First-principles data

DFT-PBEsol predicts that TiPtAg intermetallic in #129 has an elastic tensor component C$_{33}$ of 265.1 GPa, an elastic tensor component C$_{44}$ of 73.51 GPa, an unscreened plasma energy averaged over polarisation directions of 3.766 eV, a basal-plane Drude plasma energy ħω_p of 4.085 eV, an unscreened plasma frequency along c of 3.026 eV and a direction-averaged resistivity scaling figure of merit (ρ$_{0λ}$) of 16.20 10⁻¹⁶ Ω m².

DFT (r2SCAN) predicts that the gadolinium gallium oxide Gd$_3$GaO in #115 has an elastic tensor component C$_{33}$ of 158.4 GPa, an elastic tensor component C$_{44}$ of 39.71 GPa, a maximum phonon frequency at Γ (simulation cell) of 410.2 cm-1, a maximum spin magnetic moment on a single atom of 7.091 μ_B, a Hill-averaged Poisson ratio of 0.269 and an isotropic aggregate V$_P$ of 4.135 km/s.

DFT-PBEsol gives the barium calcium tungsten oxide Ba$_2$CaWO$_6$ in #87 an elastic tensor component C$_{33}$ of 241.3 GPa, an elastic tensor component C$_{44}$ of 30.02 GPa, a Hill-averaged Poisson ratio of 0.321, an isotropic aggregate V$_P$ of 5.304 km/s, a v$_t$ (polycrystal) of 2.723 km/s and an elastic Debye temperature θ$_D$ of 371.5 K.

rVV10 gives Hf$_2$ZrSe$_4$Te$_2$ in #156 an elastic tensor component C$_{33}$ of 42.66 GPa, an elastic tensor component C$_{44}$ of 11.14 GPa and a Hill-averaged Poisson ratio of 0.241.

DFT (r2SCAN) gives the lanthanum magnesium germanide LaMg$_4$Ge$_3$ in #123 an elastic tensor component C$_{33}$ of 101.4 GPa, an elastic tensor component C$_{44}$ of 26.29 GPa, a Hill-averaged Poisson ratio of 0.263, an isotropic aggregate V$_P$ of 4.997 km/s, a v$_t$ (polycrystal) of 2.834 km/s and an elastic Debye temperature θ$_D$ of 335.4 K.

DFT-PBEsol gives the lithium barium oxide Li$_2$BaO$_2$ in #164 an elastic tensor component C$_{33}$ of 168.2 GPa, an elastic tensor component C$_{44}$ of 40.64 GPa and an isotropic aggregate V$_P$ of 4.764 km/s.

DFT (r2SCAN) predicts that Ba$_4$SiGe in #166 has an elastic tensor component C$_{33}$ of 32.80 GPa, an elastic tensor component C$_{44}$ of 16.30 GPa, a Hill-averaged Poisson ratio of 0.278, an isotropic aggregate V$_P$ of 3.003 km/s, a v$_t$ (polycrystal) of 1.664 km/s and an elastic Debye temperature θ$_D$ of 157.9 K.

DFT-PBEsol gives Rb2PdF6 in P-3m1 an elastic tensor component C$_{33}$ of 30.90 GPa, an elastic tensor component C$_{44}$ of 7.66 GPa, a Hill-averaged Poisson ratio of 0.299, an isotropic aggregate V$_P$ of 2.900 km/s, a v$_t$ (polycrystal) of 1.554 km/s and an elastic Debye temperature θ$_D$ of 204.1 K.

DFT-PBEsol gives Y3RhAl3Sn2 in P-62m an elastic tensor component C$_{33}$ of 168.8 GPa, an elastic tensor component C$_{44}$ of 84.62 GPa, a Hill-averaged Poisson ratio of 0.223, an isotropic aggregate V$_P$ of 5.303 km/s, a v$_t$ (polycrystal) of 3.165 km/s and an elastic Debye temperature θ$_D$ of 376.7 K.

rVV10 predicts that TiPtS2Se2 in P-3m1 has an elastic tensor component C$_{33}$ of 41.06 GPa, an elastic tensor component C$_{44}$ of 14.18 GPa and a Hill-averaged Poisson ratio of 0.271.

DFT-PBEsol gives ScZrAg$_4$Ga$_2$ intermetallic in #187 an elastic tensor component C$_{33}$ of 202.7 GPa, an elastic tensor component C$_{44}$ of 32.96 GPa, a Hill-averaged Poisson ratio of 0.324, an isotropic aggregate V$_P$ of 4.477 km/s, a v$_t$ (polycrystal) of 2.286 km/s and an elastic Debye temperature θ$_D$ of 289.6 K.

DFT-PBEsol predicts that Y$_3$CuSi$_2$Al$_3$ in #189 has an elastic tensor component C$_{33}$ of 174.2 GPa, an elastic tensor component C$_{44}$ of 91.38 GPa, a Hill-averaged Poisson ratio of 0.224, an isotropic aggregate V$_P$ of 6.243 km/s, a v$_t$ (polycrystal) of 3.724 km/s and an elastic Debye temperature θ$_D$ of 462.3 K.